## β-Si3N4(0001) with 6.0 OH and 6.0 NH per nm², butanethiol adsorbed, 1.50 nm² cell, gas at 10 Pa
transition-state theory on ωB97M-V//r2SCAN+rVV10 results
remark: not checked against measurements; the slab has a lower form
log10 of the equilibrium fractional coverage by the intact molecule, ignoring reactions (250 °C): -7.5

## a-SiO2 (4.1 OH/nm²), tricarbonyl(trimethylenemethane)ruthenium adsorbed on a full inhibitor layer of trimethoxy(propyl)silane (bound by Si(nPr)(OMe)3 + H* → SiC5H13O2* + CH4O; 2.8 per nm²), less one molecule per cell,, 1.45 nm² supercell, gas pressure 10 Pa
transition-state theory on ωB97M-V//r2SCAN+rVV10 results
remark: not checked against measurements; one patch of a glass that a learned potential made; the slab has a lower form; with estimated vibrations
log10 of the equilibrium fractional coverage by the intact molecule, ignoring reactions (250 °C): -6.0